DFT results

Task: estimate the r2SCAN+rVV10 result for the band of the O-H stretch of weakly hydrogen-bonded OH bonded to Si (one mode per cell) at the reacting site after the step O-H* + Ir(MeCp)(chd) → O-Ir(chd)* + MeCpH (chd = 1,3-cyclohexadiene) on α-cristobalite SiO2(101) with 4.9 single silanols per nm² (1.6 nm² cell) (remark: such values missed their lab check in r2SCAN+rVV10; the product may have lower forms; rough for a hydrogen-bonded group).
Answer: anharmonic frequency (Morse estimate) 3602 cm^-1